the surface reaction NH$_3$_ads → NH$_2$_ads + H_ads on Mo(321) with 3.0 × 10¹⁴ cm⁻² of preadsorbed (CH$_3$)$_3$CN (simulation cell of 1.67 nm² in the surface plane) was studied in harmonic transition-state theory on r2SCAN+rVV10//rev-vdW-DF2 (remark: the same calculation in rev-vdW-DF2 missed its lab check on clean surfaces' barriers; the layer has a lower arrangement that the search missed; counts from the reactant's rearranged layer; the top may be too high, as its layer is in a higher form than the reactant's; the search may have missed a lower arrangement of the layer), where its log₁₀(k_−1/s⁻¹), reverse step, per site with θ = 1 for each reacting adsorbate, T = 300 °C equals -6.1.